Simulation summary

Mo3Al (Fm-3m) | EAM (force field) | mean atomic volume: 16.3 Å3/atom